First-principles data

rev-vdW-DF2 gives the iridium (100) surface with adsorbed Al(CH3) (1.19 nm² cell) (remark: not checked against measurements; a forced packing, past saturation) a mean formation energy per adsorbate at 10.9 per nm², against Al(s), CH4(g) and H2(g) of -1.51 eV, a mean formation energy per adsorbate at 11.8 per nm², against Al(s), CH4(g) and H2(g) of -1.18 eV and a mean formation energy per adsorbate at 13.4 per nm², against Al(s), CH4(g) and H2(g) of -0.48 eV. optB88-vdW//rev-vdW-DF2 gives an adlayer of CH3C on Al/Cu-terminated θ-CuAl2(101) (1.41 nm² cell) (remark: not checked against measurements; the surface itself rearranges) an E_form per adsorbate (mean, 2.8 nm⁻², reference states CH4(g), H2(g)) of 2.27 eV, an E_form per adsorbate (mean, 4.3 nm⁻², reference states CH4(g), H2(g)) of 2.27 eV, an E_form per adsorbate (mean, 5.7 nm⁻², reference states CH4(g), H2(g)) of 2.26 eV, an E_form per adsorbate (mean, 8.5 nm⁻², reference states CH4(g), H2(g)) of 2.38 eV and an E_form per adsorbate (mean, 9.9 nm⁻², reference states CH4(g), H2(g)) of 2.49 eV.